w-aluminum nitride, $\mathrm{O_{N}}$–$\mathrm{Zr_{Al}}$, charge 0, spin 1, about Cs symmetry, nucleus: Al with 4 N at 1.87 to 1.91 Å, 2.9 Å from the atom with the most spin, mean of 2 alike; HSE06 (remark: the ground state is unsure; the isotropic part lacks core polarization); ²⁷Al isotropic hyperfine coupling constant: 6.31 MHz; ²⁷Al anisotropic hyperfine constant b (A∥ = a + 2b): 0.68 MHz
alpha-alumina (space group No. 167), $\mathrm{Be_{Al}}$, charge +1, spin 1, about C1 symmetry, nucleus: Al with 6 O at 1.83 to 1.99 Å, 1.87 Å from the atom with the most spin; PBEsol on HSE06 geometries (remark: the isotropic part lacks core polarization); ²⁷Al isotropic hyperfine coupling constant: -10.6 MHz; ²⁷Al anisotropic hyperfine constant b (A∥ = a + 2b): 0.46 MHz